With DFT-r2SCAN, we obtain for a Si dangling bond (backed by two Si and one O) with added H near the interface of HfO2/SiO2 on Si(001) (0.6 Å into the Si from interface 1, the upper (001) face of Si against SiO2) (remark: one site in one model; this method missed its lab check) a r(Si-H) at charge 0 of 1.480 Å, a harmonic ν(Si-H) at charge state 0 of 2223 cm⁻¹, an anharmonic Si–H stretching frequency, charge state 0 of 2153 cm⁻¹, a harmonic ν̃(Si–D) for defect charge 0 of 1599 cm⁻¹ and an anharmonic fundamental Si–²H stretch wavenumber, charge state 0 of 1563 cm⁻¹.